DFT results

Crystal	Symmetry	Case	Functional	Theoretical minimum direct band gap [eV]
Ca2WO5	C2	(001) surface, 10.7 Å film	BEEF-vdW	3.800